Computed values

transition-state theory on r²SCAN+rVV10 run on amorphous SiO2 with 4.1 OH per nm², reaction O-H* + AlMe2(OiPr) → O-AlMe2* + iPrOH (AlMe2(OiPr) = isopropoxodimethylaluminium) at a full inhibitor layer of acetic acid (bound by AcOH + OH* → C2H3O2* + H2O; 3.4 per nm²), 1.45 nm² cell, gas at 10 Pa (remark: not checked against measurements; one patch of a glass that a learned potential made; the slab has a lower form; with estimated vibrations) finished: Arrhenius parameter Ea for the rate constant from the adsorbed state at 250 °C = 0.92 eV, log10 of the pre-exponential factor for the reaction from the adsorbed state in s⁻¹ at 250 °C = 13.1, log10[k(250 °C)/s⁻¹] for the adsorbed precursor state reacting = 4.2, log10 of the rate constant of the reverse reaction in s⁻¹ at 250 °C = 5.6, Ea for desorption of the gaseous product (Arrhenius, 250 °C) = 0.43 eV, log10 of the prefactor of desorption of the gaseous product in s⁻¹ at 250 °C = 17.0